Computed values

According to BEEF-vdW, Zr₃Co₂RhCu₃Si₆ (space group F222, orthorhombic) (remark: doubtful: it includes the strain energy of another functional's geometry) has an E_mix (ref. ZrRhCuSi₂ and ZrCoCuSi₂, both I-4m2) of 2.632 meV atom⁻¹.